Computed values

Q: What does r2SCAN give for Ca₂Ge₂Ir (space group P4/mbm)?
A: The absorption of a small sphere in water (400 to 700 nm) is 14 μm²/μm³ and the absorption of a small sphere in water (700 to 1350 nm) is 5.0 μm²/μm³.